Calculated properties

Ag8Sn [I4/mmm] | PBEsol | bulk modulus: 111 GPa
C1 Ga1 V3 [Cmcm], (110) face, 11.3 Å slab | PBEsol | density of states within about 0.2 eV of the Fermi level: 0.783 states/eV per atom